{"formula": "La2Au3AgSi4", "sg": "P-4m2", "xc": "PBEsol", "near-Fermi-level density of states (DOS, window half-width ≈ 0.4 eV) [states/eV per atom]": 0.326}
{"formula": "Cs4TlBi3", "sg": "Pmm2", "case": "neutral Bi vacancy (site 2 of 3), calculated in a cell of 32 atoms", "xc": "BLYP", "near-Fermi-level density of states (DOS, window half-width ≈ 0.4 eV) [states/eV per atom]": 0.524}
{"formula": "Fe4Pt4Ni(110) surface", "sg": "I4/mmm", "case": "thickness t = 11.4 Å", "xc": "r²SCAN", "remark": "doubtful: it includes the strain energy of another functional's geometry", "surface energy σ [J m⁻²]": 2.17}
{"formula": "chalcopyrite ZnSiAs2", "sg": "I-42d", "xc": "PBEsol", "atomic volume [Å^3/atom]": 21.4}
{"formula": "Li2MgIn", "sg": "Fm-3m", "case": "Cu replacing Li, 1-in-16 replacement", "xc": "HSE03", "near-Fermi-level density of states (DOS, window half-width ≈ 0.4 eV) [states/eV per atom]": 0.259}
{"formula": "Mg4RhNi", "sg": "I422", "case": "neutral antisite Ni on the Mg sublattice, 24-atom cell, μi = μi(pure element)", "xc": "AM05", "remark": "doubtful: it includes the strain energy of another functional's geometry", "E_f [eV]": 1.26}
{"formula": "RaF2(111) surface", "sg": "Fm-3m", "case": "thickness t = 11.0 Å", "xc": "mBEEF", "valence band maximum below the vacuum level [eV]": 7.54}
{"formula": "SnGe2Te3", "sg": "P21/m", "xc": "LDA", "remark": "doubtful: it includes the strain energy of another functional's geometry", "enthalpy of formation [eV/atom]": -0.08}